Simulation summary

Compound, System, Functional, Remark, Result
one Au atom on free-standing graphene with a four-atom vacancy (one C plus its three nearest neighbours removed) whose 6 rim atoms each carry one H, -, HSE06+rVV10 on r²SCAN+rVV10 geometries, "the same calculation in r2SCAN+rVV10 missed its lab check; the highest hop lies on one face, not in the crossing", energy relative to the free atom (at the transition state for passing through) 0.28 eV; energy relative to an adatom on the pristine sheet (at the transition state for passing through) 0.59 eV
Ge–Si bond cleavage in GeH(OH)₂-SiH₃ (a cluster model of SiGe) by HF in aqueous solution, "extra explicit waters: 3, etchant: 1 M, mechanism: associative", r²SCAN-D4/SMD//B3LYP-D4, this method missed its lab check; ωB97M-V's barriers for Ge and SiGe are far above those from measured etch rates, "Gibbs energy barrier at 25 °C (largest rise from the reactants or any minimum reached first) 146.3 kJ/mol; log10 of the Eyring rate per bond in s⁻¹ (25 °C, 1 mol/L of etchant) -12.8"